According to DFT (PBE), a (100) slab of TaTiSi₂ (Cmmm, orthorhombic) (t_film = 7.1 Å) has a mean distance to the nearest neighbour of 2.587 Å, a distance between the film's outermost nuclei of 5.463 Å and a shortest distance between two atoms of 2.535 Å.

According to DFT (PBEsol), a thin (010)-oriented layer of TiGe₂ (~11 Å thick, outermost Ge replaced by Al) has a mean distance to the nearest neighbour of 2.588 Å, a height between the outermost atoms of 9.778 Å and a distance from a replaced site to the nearest atom of the rest of the film of 2.640 Å.

At the DFT (r2SCAN) level, a (110) slab of antifluorite Rb₂Se (Fm3̄m, cubic) (t_film = 5.7 Å) shows a mean distance to the nearest neighbour of 3.350 Å, a distance between the film's outermost nuclei of 2.938 Å and a shortest distance between two atoms of 3.350 Å.

According to DFT (PBE), a (100) slab of YNbO₄ (P2₁, monoclinic) (t_film = 5.2 Å) has a mean distance to the nearest neighbour of 1.987 Å, a distance between the film's outermost nuclei of 4.328 Å and a shortest distance between two atoms of 1.835 Å.

At the DFT (PBEsol) level, the (010) surface of In3PAs2 (Imm2) (19.2 Å film) shows a mean distance to the nearest neighbour of 2.571 Å, a distance between the film's outermost nuclei of 17.53 Å and a shortest distance between two atoms of 2.519 Å.

According to DFT (PBEsol), a thin (001)-oriented layer of ScS (~8 Å thick, outermost Sc replaced by Y) has a mean distance to the nearest neighbour of 2.565 Å, a height between the outermost atoms of 5.945 Å and a distance from a replaced site to the nearest atom of the rest of the film of 2.535 Å.

At the rev-vdW-DF2 level, a 2D slab of CoCl₂ (P3̄m1, trigonal) (3 ML) shows a mean distance to the nearest neighbour of 2.415 Å, a height between the outermost atoms of 14.14 Å and a mean spacing of the layers of 5.726 Å.

At the DFT (PBEsol) level, the (11-20) surface of ZnSiCS (R3m) (8.2 Å film) shows a mean distance to the nearest neighbour of 1.971 Å, a distance between the film's outermost nuclei of 7.693 Å and a shortest distance between two atoms of 1.760 Å.